{"compound": "monoclinic La2RhCuAu", "space_group": "No. 11", "method": "r²SCAN", "CIE L*": 77, "a* coordinate in CIELAB color space": 1, "CIE b*": 2, "chroma C*": 3}
{"compound": "tetragonal Ni5Pd3", "space_group": "No. 123", "method": "r²SCAN", "CIE L*": 86, "a* coordinate in CIELAB color space": 1, "CIE b*": 2, "chroma C*": 2}
{"compound": "BaZnP2", "space_group": "I4/mmm", "method": "r²SCAN", "CIE L*": 53, "a* coordinate in CIELAB color space": 5, "CIE b*": -10, "chroma C*": 12}
{"compound": "tetragonal Y2IrAu3Ga4", "space_group": "No. 115", "method": "r²SCAN", "CIE L*": 77, "a* coordinate in CIELAB color space": 0.00, "CIE b*": 6, "chroma C*": 6}
{"compound": "Y2Zn7In", "space_group": "P-4m2", "method": "r²SCAN", "CIE L*": 74, "a* coordinate in CIELAB color space": 1, "CIE b*": -1, "chroma C*": 2}
{"compound": "orthorhombic V3Pd", "space_group": "No. 65", "method": "r²SCAN", "CIE L*": 82, "a* coordinate in CIELAB color space": 0.00, "CIE b*": 3, "chroma C*": 3}
{"compound": "tetragonal Ba2CaPt4In3", "space_group": "No. 115", "method": "r²SCAN", "CIE L*": 77, "a* coordinate in CIELAB color space": 0.00, "CIE b*": 16, "chroma C*": 16}
{"compound": "tetragonal ZrZn2Si", "space_group": "No. 123", "method": "r²SCAN", "CIE L*": 77, "a* coordinate in CIELAB color space": 2, "CIE b*": -5, "chroma C*": 5}
{"compound": "tetragonal Ni2RhCu", "space_group": "No. 139", "method": "r²SCAN", "CIE L*": 87, "a* coordinate in CIELAB color space": -1, "CIE b*": 5, "chroma C*": 5}
{"compound": "hexagonal LaAuSi", "space_group": "No. 194", "method": "r²SCAN", "CIE L*": 68, "a* coordinate in CIELAB color space": 4, "CIE b*": 0.00, "chroma C*": 4}
{"compound": "trigonal K3Na2AlF9", "space_group": "No. 164", "method": "r²SCAN", "CIE L*": 11, "a* coordinate in CIELAB color space": -1, "CIE b*": -5, "chroma C*": 5}
{"compound": "Y6C2Te3Se", "space_group": "C2/m", "method": "r²SCAN", "CIE L*": 63, "a* coordinate in CIELAB color space": 1, "CIE b*": 5, "chroma C*": 5}